Computed values

[r2SCAN+U] orthorhombic GaMnF₅ (No. 71): average Bader volume of Mn = 10.9 Å³, average Bader volume of Ga = 6.3 Å³, average Bader volume of F = 14.9 Å³
[r2SCAN+rVV10] hexagonal Sr₃Na₃Sb₂P (No. 189): average Bader volume of Na = 10.4 Å³, average Bader volume of Sr = 22.5 Å³, average Bader volume of Sb = 57.6 Å³, average Bader volume of P = 51.4 Å³
[r2SCAN+rVV10] monoclinic Ba₂As₂Te₅ (No. 4): average Bader volume of Ba = 28.5 Å³, average Bader volume of As = 23.2 Å³, average Bader volume of Te = 41.8 Å³
[r2SCAN] Hf6RhSe2 (P-62m): average Bader volume of Hf = 17.2 Å³, average Bader volume of Rh = 23.0 Å³, average Bader volume of Se = 23.4 Å³
[r2SCAN] tetragonal Ru₂NdGe₂ (No. 139): average Bader volume of Nd = 19.4 Å³, average Bader volume of Ru = 18.9 Å³, average Bader volume of Ge = 17.1 Å³
[r2SCAN] trigonal Al₁₃Ca₇ (No. 164): average Bader volume of Ca = 15.1 Å³, average Bader volume of Al = 25.9 Å³
[r2SCAN] orthorhombic TaSr₂Li₃N₄ (No. 58): average Bader volume of Li = 3.2 Å³, average Bader volume of Sr = 17.6 Å³, average Bader volume of Ta = 12.5 Å³, average Bader volume of N = 19.7 Å³
[r2SCAN+rVV10] NbOICl2 (C2): average Bader volume of Nb = 11.0 Å³, average Bader volume of O = 14.8 Å³, average Bader volume of I = 43.1 Å³, average Bader volume of Cl = 29.8 Å³
[r2SCAN] tetragonal Cu₃RhLa₂As₄ (No. 115): average Bader volume of La = 21.3 Å³, average Bader volume of Rh = 18.9 Å³, average Bader volume of Cu = 13.4 Å³, average Bader volume of As = 20.7 Å³
[r2SCAN] tetragonal ordered SrPt₂Sn₀.₅Ge₁.₅ (No. 115): average Bader volume of Sr = 17.9 Å³, average Bader volume of Pt = 24.8 Å³, average Bader volume of Sn = 19.5 Å³, average Bader volume of Ge = 16.9 Å³
[r2SCAN] monoclinic Ir₅Rh₂La₁₂ (No. 12): average Bader volume of La = 27.7 Å³, average Bader volume of Rh = 30.7 Å³, average Bader volume of Ir = 37.5 Å³
[r2SCAN] Ta3N5 (Cmcm): average Bader volume of Ta = 10.0 Å³, average Bader volume of N = 14.4 Å³
[r2SCAN] monoclinic PbKCsO₃ (No. 15): average Bader volume of Cs = 35.2 Å³, average Bader volume of K = 19.3 Å³, average Bader volume of Pb = 17.2 Å³, average Bader volume of O = 17.5 Å³
[r2SCAN] monoclinic In₂AgMg₆ (No. 12): average Bader volume of Mg = 11.4 Å³, average Bader volume of Ag = 32.2 Å³, average Bader volume of In = 46.3 Å³
[r2SCAN] LaNi3Ir2 (Cmmm): average Bader volume of La = 18.8 Å³, average Bader volume of Ni = 11.8 Å³, average Bader volume of Ir = 19.1 Å³
[r2SCAN] cubic GaCuCoSc (No. 216): average Bader volume of Sc = 10.2 Å³, average Bader volume of Co = 15.5 Å³, average Bader volume of Cu = 15.3 Å³, average Bader volume of Ga = 16.0 Å³
[r2SCAN] ZrRhGa5 (P4/mmm): average Bader volume of Zr = 14.8 Å³, average Bader volume of Rh = 18.9 Å³, average Bader volume of Ga = 16.8 Å³
[r2SCAN] trigonal RhLiNa₂H₆ (No. 164): average Bader volume of Na = 10.2 Å³, average Bader volume of Li = 3.6 Å³, average Bader volume of Rh = 18.3 Å³, average Bader volume of H = 12.0 Å³
[r2SCAN] PtAgAu2 (Cmmm): average Bader volume of Pt = 17.5 Å³, average Bader volume of Ag = 14.8 Å³, average Bader volume of Au = 17.4 Å³
[r2SCAN] Y3ScAl4 (P4/mmm): average Bader volume of Y = 17.7 Å³, average Bader volume of Sc = 12.9 Å³, average Bader volume of Al = 28.2 Å³
[r2SCAN+rVV10] monoclinic dicesium uranyl tetrabromide (No. 14): average Bader volume of Cs = 37.7 Å³, average Bader volume of U = 16.8 Å³, average Bader volume of O = 18.0 Å³, average Bader volume of Br = 40.5 Å³
[r2SCAN+rVV10] orthorhombic ScSAt (No. 59): average Bader volume of Sc = 10.6 Å³, average Bader volume of S = 29.5 Å³, average Bader volume of At = 52.2 Å³
[r2SCAN] Pd6Pt3Ga (P21/m): average Bader volume of Pd = 14.6 Å³, average Bader volume of Pt = 16.7 Å³, average Bader volume of Ga = 11.0 Å³
[r2SCAN] K2F13 (P-1): average Bader volume of K = 20.2 Å³, average Bader volume of F = 14.5 Å³
[r2SCAN] monoclinic BiCoLa₄ (No. 12): average Bader volume of La = 29.4 Å³, average Bader volume of Co = 21.6 Å³, average Bader volume of Bi = 46.3 Å³
[r2SCAN] orthorhombic Ca₃SiO (No. 74): average Bader volume of Ca = 14.1 Å³, average Bader volume of Si = 46.3 Å³, average Bader volume of O = 15.2 Å³
[r2SCAN] tetragonal Pd₇SbAs₂ (No. 139): average Bader volume of Pd = 16.9 Å³, average Bader volume of Sb = 18.2 Å³, average Bader volume of As = 14.8 Å³
[r2SCAN] SrSn2 (R-3m): average Bader volume of Sr = 22.3 Å³, average Bader volume of Sn = 40.8 Å³
[r2SCAN+U] monoclinic PuSrBa₂O₆ (No. 14): average Bader volume of Ba = 24.5 Å³, average Bader volume of Sr = 16.1 Å³, average Bader volume of Pu = 13.6 Å³, average Bader volume of O = 15.5 Å³
[r2SCAN] hexagonal Pd₆MgAs₄ (No. 187): average Bader volume of Mg = 6.8 Å³, average Bader volume of Pd = 17.2 Å³, average Bader volume of As = 18.0 Å³
[r2SCAN] monoclinic Au₆CaSb₂ (No. 12): average Bader volume of Ca = 14.0 Å³, average Bader volume of Au = 24.4 Å³, average Bader volume of Sb = 21.9 Å³
[r2SCAN] tetragonal In₅La₄Ba (No. 123): average Bader volume of Ba = 30.5 Å³, average Bader volume of La = 26.6 Å³, average Bader volume of In = 37.4 Å³